First-principles data

When heavily Nb-doped ZnO (P6₃mc) at a doping level of 5.9×10²⁰ cm⁻³ (1.39% of Zn replaced) (periodic array of neutral dopants, at the undoped r2SCAN lattice, site symmetry m, no spin-orbit coupling) is calculated with DFT-r2SCAN (remark: not checked against measurements; another form is close in energy, and other methods may prefer it), the mean energy of the fourth-lowest majority-spin Nb d level in the conduction band (above the valence band edge) is 4.18 eV, the bottom of the fourth-lowest majority-spin Nb d level in the conduction band (above the valence band edge) is 3.84 eV, the top of the fourth-lowest majority-spin Nb d level in the conduction band (above the valence band edge) is 4.55 eV, the filling of the fourth-lowest majority-spin Nb d level in the conduction band is 0.0 % and the share on Nb of the fourth-lowest majority-spin Nb d level in the conduction band is 47 %.